{"compound": "(110) face of silicon with one hydrogen atom chemisorbed on each outermost atom", "system": "band of the Mo-Cl stretch of Cl bonded to Mo (mixed with the motion of the slab's own bonds; one mode per cell) at the reacting site after the step Si-H* + MoO2Cl2 → Si-MoO2Cl* + HCl, slab model with a cell area of 1.3 nm²", "method": "rev-vdW-DF2", "remark": "not checked against measurements; the product may have lower forms", "IR band intensity per simulation cell (electric field along the surface normal) [km/mol]": 9.2}
{"compound": "SiO2 (amorphous, surface OH: 4.1 nm⁻²)", "system": "band of the wag of CH2 bonded to two C (one mode per cell) at the reacting site after the step O-H* + Si(nPr)(OMe)3 → O-Si(nPr)(OMe)2* + MeOH, slab model with a cell area of 1.5 nm²", "method": "r2SCAN+rVV10", "remark": "not checked against measurements; one small patch, and a learned potential made the glass; the product may have lower forms", "IR band intensity per simulation cell (electric field along the surface normal) [km/mol]": 3.2}